DFT results

formula & functional & result \\
\hline
(101̄1) GB in Ru with C and O interstitials at sites 1 and 3 respectively & DFT-r2SCAN & energy of segregation per defect -0.87 eV; grain boundary excess energy -1.54 J/m^2; GB excess volume 1.25 Å; specific resistance 1.209 fΩ m² \\
a Σ3 twist (110) grain boundary in Cu, second form, with S in hole 3 and its tight atom taken out & r2SCAN (VASP, on a learned potential's structure, coarse mesh) & energy of segregation per defect -0.98 eV \\
Σ = 11 (113) CSL boundary in copper modeled in a 3-fold cell with one C atom in void 1 and another in void 3 & DFT-r2SCAN & energy of segregation per defect -0.68 eV; grain boundary excess energy -0.33 J/m^2; GB excess volume 0.560 Å; specific resistance 0.638 fΩ m² \\
second variant of the Σ13(510) copper grain boundary with oxygen occupying interstitial position 2 & r2SCAN (VASP, on a learned potential's structure, cutoff ev: 450, mesh ang: 32) & energy of segregation per defect -1.00 eV; grain boundary excess energy 0.58 J/m^2 \\
a Σ5(210) grain boundary in Mo with O in hole 2 & r2SCAN (VASP, on a learned potential's structure, cutoff ev: 450, mesh ang: 32, semicore: True) & energy of segregation per defect -2.30 eV \\
Ir Σ11(113) with O_i at GB site 1 & DFT-r2SCAN & energy of segregation per defect -1.54 eV; grain boundary excess energy -1.41 J/m^2; GB excess volume 0.895 Å; specific resistance 0.822 fΩ m² \\
a Σ27(552) grain boundary in Mo with C in hole 2 and S for its tight atom & r2SCAN (VASP, on a learned potential's structure, cutoff ev: 450, mesh ang: 32, semicore: True) & energy of segregation per defect -2.40 eV \\
a (11-22) grain boundary in Ru with S in hole 1 & DFT-r2SCAN & energy of segregation per defect -0.96 eV; grain boundary excess energy 0.14 J/m^2; GB excess volume 0.551 Å; specific resistance 0.649 fΩ m² \\
(101̄1) grain boundary in Ru with C at interstitial site 3, in a 2-fold supercell & r2SCAN (VASP, on a learned potential's structure, cutoff ev: 450, mesh ang: 32, semicore: True) & energy of segregation per defect -0.35 eV; grain boundary excess energy 0.38 J/m^2 \\
Σ5(310) GB in Ir with interstitial P at site 1 & r2SCAN (our DFT code, on a learned potential's structure, mesh ang: 32) & energy of segregation per defect -2.71 eV \\
Σ3(112) grain boundary in Mo with a vacancy at the compressed site (4-fold supercell) & r2SCAN (our DFT code, on a learned potential's structure, mesh ang: 32) & energy of segregation per defect -0.502 eV; grain boundary excess energy 1.538 J/m^2 \\
a Σ5(310) grain boundary in Ir with Si in hole 1 & r2SCAN (our DFT code, on a learned potential's structure, mesh ang: 32) & energy of segregation per defect -1.23 eV \\
a (11-22) grain boundary in Ru with O in hole 1 & PET-MAD (a learned potential) & energy of segregation per defect -0.51 eV; grain boundary excess energy 0.19 J/m^2; GB excess volume 0.309 Å \\
Mo Σ9(114) GB with O and C interstitials at sites 1 and 3, respectively & PET-MAD (a learned potential, grain ang: 16, relaxed ang: 11) & energy of segregation per defect -1.86 eV; grain boundary excess energy -0.97 J/m^2; GB excess volume 0.700 Å \\
a Σ7(123) grain boundary in Ir with Cl for its tight atom & PET-MAD (a learned potential, grain ang: 14, relaxed ang: 10) & energy of segregation per defect -1.65 eV; grain boundary excess energy 0.48 J/m^2; GB excess volume 0.950 Å \\
nitrogen-decorated Σ11(113) boundary in iridium (interstitial site no. 1, supercell of 2 base cells) & PET-MAD (a learned potential) & energy of segregation per defect 0.44 eV; grain boundary excess energy 0.73 J/m^2; GB excess volume 0.324 Å \\
Mo Σ3(112) GB with interstitial C at site 1 & r2SCAN (VASP, on a learned potential's structure, cutoff ev: 450, mesh ang: 32, semicore: True) & energy of segregation per defect -1.51 eV; grain boundary excess energy -1.27 J/m^2 \\
Cu Σ11(113) grain boundary with S at interstitial site 2 and O substituted at the tight site (2-fold supercell) & r2SCAN (our DFT code, on a learned potential's structure, coarse mesh) & energy of segregation per defect -0.35 eV; grain boundary excess energy -0.17 J/m^2 \\
Σ3(112) boundary in iridium decorated with interstitial P in void 2 and interstitial C in void 3 & DFT-r2SCAN & energy of segregation per defect -1.51 eV; GB excess volume 1.16 Å \\
a Σ5(310) grain boundary in Co with C in hole 1 & DFT-r2SCAN & energy of segregation per defect -0.9 eV; grain boundary excess energy 0.62 J/m^2; GB excess volume 0.232 Å; specific resistance 0.87 fΩ m² \\
Σ5(210) GB of Ir (2-fold cell) interstitially co-doped with P at position 1 and B at position 2 & DFT-r2SCAN & energy of segregation per defect -1.70 eV; grain boundary excess energy -0.0300 J/m^2; GB excess volume 0.757 Å; specific resistance 0.689 fΩ m² \\
Σ5 twist (100) grain boundary in Mo, second form, with S in hole 2 & DFT-r2SCAN & energy of segregation per defect -2.78 eV; grain boundary excess energy 1.68 J/m^2; GB excess volume 0.561 Å; specific resistance 1.354 fΩ m² \\
a Σ5(210) grain boundary in Cu with P for its tight atom, in a 2-fold cell & r2SCAN (VASP, on a learned potential's structure, cutoff ev: 450, mesh ang: 32) & energy of segregation per defect -0.97 eV; grain boundary excess energy 0.47 J/m^2 \\
Rh Σ11(113) with C_Rh at the tight GB site & DFT-r2SCAN & energy of segregation per defect 0.53 eV; grain boundary excess energy 1.21 J/m^2; GB excess volume 0.939 Å \\